[MACE-MPA-0 (machine-learned potential)] CaMg2CrSe4 [No. 69] (remark: not the ground state): energy of formation = -1.17 eV per atom
[DFT (LDA)] ordered Sn0.5Si3.5C [No. 8] (remark: doubtful: it includes the strain energy of another functional's geometry): energy of formation = 0.26 eV per atom